r²SCAN gives O diffusion in bulk bcc Mo (remark: this method missed its lab check) an E(substitutional O) − E(most stable O state there) of 0.33 eV.
r²SCAN predicts that O diffusion along the coherent interface of W(001) with TiN(001) (1:1 coincidence cell, rotation angle 0°, TiN strained by 5.9% and 5.9%) (remark: this method missed its lab check; an idealized interface) has an E(substitutional O) − E(most stable O state there) of 1.35 eV and an energy difference between interstitial O and the most stable state of O there of 0.00 eV.